Ti5Mo4Fe in P4/mmm by r²SCAN → volume 15.2 Å³/atom
tetragonal SnRhTa4 in #97 by SOGGA11 → formation energy -0.08 eV/atom
rhombohedral BiTlLiCs in #160 by MS2 → electron effective mass 0.26 m_e
monoclinic InBa2SbP in #11, at p = 0.5 GPa by r²SCAN → volume 35.8 Å³/atom
trigonal Sn3Pd3Cu4 in #156 by LAK (remark: doubtful) → density of states within about 0.2 eV of the Fermi level 0.442 states/eV per atom
monoclinic C6H6N2OSe2 in #4, lattice fixed to that of C6H6N2OS2 by HSE06+D3(BJ) → computed smallest direct gap 1.902 eV, hole mass (harmonic mean over directions) 1.870 m_e
tetragonal MgB2O4 in #87 by LMBJ → electron effective mass 0.61 m_e
monoclinic Ga2PtPdLa2N2 in #11 by PET-OMat-S (machine-learned potential) → volume 17.9 Å³/atom
rhombohedral Mg2HgS2Se in #160 by PET-OMAD-S+D3(BJ) (machine-learned potential) → bulk modulus 57 GPa
D1a Ni4Mo by r²SCAN → formation energy -0.04 eV/atom
tetragonal PbCuDy in #129 by GGA-PBEsol → magnetic moment 1.61 μB/atom
rhombohedral COS in #160, at p = 1 GPa by HSE06+D3 → lattice constant a 6.013 Å, lattice constant c 5.739 Å, density 1.665 g/cm³, mean distance to the nearest neighbour 1.289 Å, shortest distance from C to its first shell of neighbours 1.161 Å, longest distance from C to its first shell of neighbours 1.161 Å [experimental value: COS (F0_2, R3m) at ambient pressure: a = 6.21, c = 5.87 Å (below 135 K)]
NaLiGe2Cl6 in R3 by LDA → computed band gap 3.02 eV
tetragonal Pd3RuGe2Si2 in #99 by MGGAC → density of states within about 0.2 eV of the Fermi level 0.177 states/eV per atom, spin polarisation near the Fermi level 12.11 %, largest spin moment on one atom 0.649 μB
Ag2CuIn9 in C2/m by r²SCAN → density of states within about 0.4 eV of the Fermi level 0.360 states/eV per atom
C7H6BrN3O4S2 in P1 by SevenNet-l3i5+D3(BJ) (machine-learned potential) → volume 11.4 Å³/atom